| Crystal | Space group | Method | Result |
|---|---|---|---|
| berlinite-type BO4P | - | DD-RSH-CAM | computed electronic band gap 12.0 eV |
| GeS2Sn | Cm, #8 | r2SCAN+rVV10 | magnetic moment 0.0 μB per atom |